First-principles data

compound  space group  system  theory  remark  result  lab value
C$_7$H$_8$N$_4$Te  #4  ε$_{biax}$ = -3% in the (010) plane  HISS  -  calculated lowest direct band-gap energy E$_{dir}$ 2.610 eV  -
Cs2InBiI6  Fm-3m  -  GW (G0W0 from r2SCAN)  -  calculated lowest direct band-gap energy E$_{dir}$ 0.963 eV  -
BeZnSe$_2$  #8  +0.8% [010] uniaxial strain  HSE06  -  calculated lowest direct band-gap energy E$_{dir}$ 3.486 eV; total energy per atom referenced to zero strain 0.375 meV atom⁻¹; uniaxial stress (tension positive) 0.816 GPa  -
Al$_5$P$_2$AsSb$_2$  #160  -  PBEsol  doubtful: the gap is so narrow that the bands may be crossed or inverted  calculated lowest direct band-gap energy E$_{dir}$ 0.356 eV  -
Ag2ZnSiS4  I-4  -3% biaxial strain in the (001) plane  HSE06  -  calculated lowest direct band-gap energy E$_{dir}$ 3.024 eV; total energy per atom referenced to zero strain 9.118 meV atom⁻¹; ⟨σ$_∥$⟩ (tension positive) -2.147 GPa  unstrained Ag2ZnSiS4 (monoclinic, Pc): band gap 3.28 eV (direct)
Ba$_2$CdSeO$_6$  #225  same cell size and shape as Ba$_2$MgSeO$_6$  SCAN  -  calculated lowest direct band-gap energy E$_{dir}$ 1.028 eV  -
Hg$_3$Zn$_4$Te$_7$  #160  R3m-ordered, unlike-pair fraction 29%  HSE06  -  calculated lowest direct band-gap energy E$_{dir}$ 0.757 eV  -
SnH8  I-4m2  at 1 GPa  mTASK  -  calculated lowest direct band-gap energy E$_{dir}$ 8.446 eV  -